1. 4H-SiC (space group P63mc), Hg on Si's site, 4H polytype, charge +1, spin 3/2, on the hexagonal site of Si, about C3v symmetry, nucleus: C with 4 Si at 1.88 to 1.89 Å, 2.87 Å from the atom with the most spin, mean of 6 alike: HSE06 ¹³C hyperfine tensor eigenvalue with the smallest absolute value 1.70 MHz, ¹³C hyperfine tensor eigenvalue with the second-largest absolute value 1.83 MHz, principal ¹³C hyperfine coupling constant of largest magnitude 8.12 MHz, core-polarization correction to the ¹³C Fermi-contact hyperfine coupling -2.33 MHz